Computed values

ScO in R-3m, (11-20) facet, film thickness 9.8 Å | DFT (PBEsol) | E_vac − EF: 2.7 eV
ZnHg2Te3 in Cmc21 | TM (remark: doubtful: it includes the strain energy of another functional's geometry) | ΔHf: -0.2 eV per atom
Tl4Br3At in Cmmm, In-on-Tl substitution (In_Tl) (next to 2 At and 4 Br), on 1 of 16 sublattice sites | r2SCAN+rVV10 (remark: doubtful: it includes the strain energy of another functional's geometry) | substitutional energy: 0.5 eV
Y2In3Al3N8 in P-4, neutral Al vacancy (V_Al) (site 1 of 2), supercell size: 32 atoms | TASK | total spin magnetic moment of the cell: 3 μB | maximum spin magnetic moment on a single atom: 0.603 μB
Zr6RhAl2 in P-62m | DFT (PBEsol) | mean density of states in a window of roughly ±0.4 eV centred on EF: 1.001 states/eV per atom
Cs2CaZn2Se3S in Cm | DFT (r2SCAN) | ΔHf: -1.4 eV per atom
Ta4NbVN6 in P-6, neutral vanadium on the Ta site (site 3 of 3), supercell size: 36 atoms | optB86b-vdW | mean density of states in a window of roughly ±0.4 eV centred on EF: 0.215 states/eV per atom
TlMnAlF6 in P312, neutral O in an interstitial position (O_i), supercell size: 27 atoms | r2SCAN+rVV10 | total spin magnetic moment of the cell: 13 μB | maximum spin magnetic moment on a single atom: 4.423 μB